First-principles data

W₂CuPt (space group #123) by MS2 (remark: doubtful: it includes the strain energy of another functional's geometry) → formation energy 0.10 eV per atom
Hg3ZnSTe3 (space group R3m), +2.4% biaxial strain in the (11-20) plane by HSE06 hybrid DFT → calculated smallest direct gap 0.378 eV, energy relative to the unstrained cell 8.418 meV/atom, mean in-plane stress, positive in tension 1.783 GPa
BaPb₂I₆ (space group #166) by r²SCAN+rVV10 → hole mass (harmonic mean over directions) 1.994 m_e
Sr₈Co₃Ru (space group #221), lattice parameters set to Sr₈RuIr₃ values by GGA-PBEsol → mean distance to the nearest neighbour 3.073 Å, mean distance from the Co site to its 8 nearest neighbours 3.094 Å
Ba₂Bi₂O₇ (space group #74) by r2SCAN meta-GGA → volume 16.4 Å³ per atom
Pb₃Sn₃S₄Se₂ (space group #156), uniaxial strain ∥ [0001]: +1% by PET-OMat-S (machine-learned potential) (remark: without LO-TO splitting) → highest zone-center phonon frequency 220 cm⁻¹
Mg3HgS2Se2 (space group R3m) by GGA-PBEsol → lowest optical phonon at the zone centre (negative if imaginary) 27.58 cm⁻¹
Al₃BAs₄ (space group #160) by GGA-PBEsol → calculated smallest direct gap 0.351 eV